Computed values

α-cristobalite SiO2(101) with a single-silanol density of 4.9 nm⁻², gain peak (mostly the symmetric C-H stretch of CH3 bonded to N) in the infrared difference spectrum (after less before, reacting groups only, field normal to the surface, 20 cm-1 line width) of the step O-HfCl3* + MeNH2 → O-HfCl2(NHMe)* + HCl (earlier: HfCl4 binds at O-H and loses Cl as HCl), 1.6 nm² surface cell by r²SCAN+rVV10 (remark: such values missed their lab check in r2SCAN+rVV10; the product may have lower forms) -> harmonic normal-mode frequency 3003 cm-1